bare W(110), tetrakis(dimethylamido)hafnium adsorbed on a full inhibitor layer of butylamine (bound by BuNH2 → C4H10N* + ½ H2; 6.1 per nm²), less one molecule per cell,, 1.48 nm² cell, gas at 10 Pa
functional: transition-state theory on rev-vdW-DF2//r2SCAN+rVV10
remark: not checked against measurements; with estimated vibrations
log10 of the equilibrium fractional coverage by the intact molecule at 250 °C, ignoring reactions: -11.1

electron-induced dipolar dissociation (DD) of an isolated BaCl molecule into Ba⁺ and Cl⁻
functional: r2SCAN-D4//ωB97X-D3(BJ)
remark: not checked against measurements
thermochemical threshold E_th(0 K): 6.39 eV

a-Ga-Zn-O (cation ratio Ga:Zn = 5:1), O atom (bonded to 1 Ga and 2 Zn; 2.68 Å from the defect) at an O vacancy holding one H (charge -1; as H on metal; the missing O was bonded to 2 Ga and 1 Zn; nearest metals Ga at 1.2 Å, Ga at 1.8 Å, Zn at 2.5 Å, Ga at 3.3 Å and Ga at 3.3 Å)
functional: LAK on r2SCAN geometries
remark: such values missed their lab check; a learned potential made the glass; metals trap two of the electrons, and in HSE06 such forms are almost never as stable as charge +1
¹⁷O quadrupolar coupling constant C_Q: 5.37 MHz

Ge(100)-(2×1) surface made up of H–Ge–Ge–OH dimers with all OH groups on one side of the row, band of the O-H stretch of OH bonded to Ge (4 modes per cell), cell area 1.3 nm²
functional: DFT (PBEsol)
intensity-weighted centroid of the harmonic frequencies: 3652 cm⁻¹

gaseous InCl2(NSi2H6)⁻, doublet, anion of: dichloro(disilylamido)indium
functional: ωB97X-D3(BJ)
distance from central In to ligand Cl: 2.432 angstrom
indium–nitrogen distance: 2.123 angstrom
Cl-In-Cl bond angle: 110 deg
Cl–In–N interatomic angle: 103 deg

InGaZnO4 in the amorphous phase, In atom (neighbours O at 2.08, 2.10, 2.11, 2.17, 2.24 and 2.31 Å; nearest metal Ga at 3.09 Å; 4.02 Å from the defect) at an O vacancy (charge +1; the missing O was bonded to 2 In and 1 Ga; nearest metals In at 2.1 Å, In at 2.2 Å, Ga at 3.0 Å, In at 3.2 Å and Ga at 3.5 Å)
functional: r2SCAN meta-GGA
remark: not checked against measurements; a learned potential made the glass; it may ionize in a larger cell; this method's Ga and In couplings were 30 to 70% too small in two measured radicals; the isotropic part lacks core polarization; this form is never the stable one in HSE06
isotropic ¹¹⁵In HFCC: 105 MHz
smallest-magnitude principal value of the ¹¹⁵In hyperfine tensor: 103 MHz
middle eigenvalue of the In-115 hyperfine matrix (ordered by magnitude): 103 MHz
¹¹⁵In HFCC (largest-magnitude principal component): 110 MHz

t-Hf0.5Zr0.5O2 (100) slab in vacuum (P42/nmc, 8 cation layers), (hkl) in the 3.6 × 3.6 × 5.2 Å cell setting, Hf/Zr ordered in alternate planes, in-plane ε_xx = ε_yy = +1.5%, no adsorbates
functional: r2SCAN+rVV10
remark: not checked against measurements; the film left that phase as it relaxed, and what it became depends on the search
mean cation–O bond length for 3-coordinate O at the surface: 2.16 angstrom
mean Bader charge q_B of μ_3-O at the surface: -1.31 e

interstitial H near the interface of Al2O3 on Al0.25Ga0.75N(0001), 2.4 Å into the amorphous Al2O3 from interface 1, the Ga face, (0001), of Al0.25Ga0.75N against Al2O3, bonded to 1 O at charge +1, bonded to 3 Al at charge -1
functional: TASK
remark: one site in one model; a metastable level in HSE06; the same calculation in HSE06 missed its lab check
E_t − E_v (0/-1), Al0.25Ga0.75N: 0.84 eV

beta-Ga2O3 in C2/m, Cu interstitial (Cu_{i}), charge state +1
functional: r2SCAN + T-matrix
remark: not checked against measurements; the defect's scattering is probably a little low; a weak resonance can come from the cell's size
frequency of resonant phonon scattering: 1.9 THz

Au in Fm-3m, free-standing 4.05 nm thick (111) film, 17 atomic layers
functional: RPBE on rescaled r2SCAN geometries
N(E_F): 0.302 states/(eV atom)

SiC in F-43m, Lomer dislocation, Burgers vector 1/2⟨110⟩, line along ⟨110⟩, glide plane (001), core structure: 5/7 ring, dipole array with cores 15 Å apart
functional: HSE06 on r2SCAN geometries
remark: this method missed its lab check; the crystal between the cell's cores is strongly sheared
E_HOMO − E_VBM(bulk) over both dislocation cores, with bulk E_g = 2.23 eV: 0.34 eV
LUMO energy above the bulk valence-band edge, both cores considered, with a bulk bandgap of 2.23 eV: 2.18 eV

process SbOF(g) + e⁻ → SbF(g) + O⁺(g) + 2e⁻
functional: B2GP-PLYP-D3(BJ)//ωB97X-D3(BJ)
remark: not checked against measurements
thermochemical threshold E_th(0 K): 18.40 eV

a-SiOCN (11 at.% H, Si40O40N18C10H14 supercell), one CO2 molecule, most stable site in a single supercell, center 2.66 Å from the nearest unperturbed host atom, shortest guest–host distance d(O–H) = 2.09 Å
functional: rev-vdW-DF2 on r2SCAN+rVV10 geometries
remark: not checked against measurements; the glass is a bond-switching model; for the intact gas, which may also react with the glass
solution energy (relative to the free gas, negative if bound): -0.40 eV

interface-adjacent O vacancy for o-Hf0.5Zr0.5O2(100) on a-SiO2, 0.7 Å deep in the a-SiO2 layer measured from interface 2, bonded to 1 Hf and 1 Si
functional: TASK
remark: one site in one model; shallow levels aren't counted; includes a wider rearrangement of the stack; probably a metastable form
lowest-energy charge state with the Fermi level at the valence-band maximum of orthorhombic Hf0.5Zr0.5O2: 2 e

exchange reaction SnCl2(g) + BH3(g) → SnHCl(g) + BH2Cl(g)
functional: collision-limit rate theory on CCSD(T)//ωB97X-D3(BJ)
remark: not checked against measurements; no saddle was found, and the real rate may be far lower
log10 of an upper limit on the rate constant (cm³ molecule⁻¹ s⁻¹) at 100 °C in the high-pressure limit: -15.8
log10 of an upper limit on the rate constant (cm³ molecule⁻¹ s⁻¹) at 200 °C in the high-pressure limit: -14.2
log10 of an upper limit on the rate constant (cm³ molecule⁻¹ s⁻¹) at 300 °C in the high-pressure limit: -13.2
log10 of an upper limit on the rate constant (cm³ molecule⁻¹ s⁻¹) at 400 °C in the high-pressure limit: -12.5

a Si dangling bond (backed by two N and one O) near the interface of Si2N2O on Si(001), 3.4 Å into the amorphous Si2N2O from interface 2, total charge 0, reaction: Si-H → bare Si + H on a nearby anion
functional: RPBE
remark: one path at one site in one model; a route with other bond changes is lower; not checked against measurements
activation barrier in the forward direction: 2.57 eV
backward barrier: 0.36 eV